Simulation summary

* clean TiN(100) surface, N atom (in C4H10N; bonded to H and C, and to Ti of the surface) of the adsorbed product of the step SiH2(NHtBu)2 → SiH2(NHtBu)* + NHtBu*, surface coverage 0.86 nm⁻²: r2SCAN ΔSCF on r2SCAN+rVV10 geometries (remark: not checked against measurements; the program warned about the relaxation's electronic state; the product may have lower forms) initial-state part of the N 1s shift (relative to N bonded to H, C and Si in gaseous SiH2(NHtBu)2, after adding the adsorbate-free surface's work function) -0.59 eV
* bare, unpassivated (001) surface of the monoclinic polymorph of HfO2, N atom (bonded to N, and to O and Hf of the surface) of intact adsorbed N2O, surface coverage 0.95 nm⁻²: r2SCAN ΔSCF on r2SCAN+rVV10 geometries (remark: not checked against measurements; the surface is metastable, as it has a lower form) initial-state part of the N 1s shift (relative to N bonded to N in gaseous N2O) 1.36 eV
* clean cubic TaN(100) in a distorted geometry, N atom (bonded to 2 C and Zr, and to Ta of the surface; N-C 1.47 to 1.48 Å, N-Zr 2.18 Å, N-surface Ta 2.34 Å) of intact adsorbed Zr(NEtMe)4, surface coverage 0.65 nm⁻²: r2SCAN ΔSCF on r2SCAN+rVV10 geometries (remark: its lab check passed, but had no case like this; the thin slab distorts; the surface is metastable, as it has a lower form; the slab is probably too thin, so it may be 0.4 eV off) initial-state part of the N 1s shift (relative to the substrate's own line) 0.05 eV